H₃PO₄-mediated Si–O bond scission in the SiO₂ model cluster SiF₃-OSi(OH)₃ in water, with 6 extra explicit water molecules and 1 M etchant, via an associative route / ωB97M-V/SMD//B3LYP-D4 (remark: this method missed its lab check) / free energy of the fourth transition state (Si–O bond breaking with hydrogen transfer) with respect to the isolated reactants at 25 °C: 38.3 kJ mol⁻¹ / ΔG(separated reactants → product complex) at 25 °C: 19.2 kJ mol⁻¹
initially bare amorphous InGaZnO4, after adsorbing 3.4 HF per nm², reaction HF(g) → HF(surface, split or whole), 1.16 nm² cell / r2SCAN+rVV10 (remark: not checked against measurements; a rebuilt layer, which a real surface needn't reach; one patch of a glass that a learned potential made) / avg. reaction energy, zero to current coverage: -2.02 eV / interval-averaged reaction energy (coverage from 1.7/nm² to the current coverage): -2.08 eV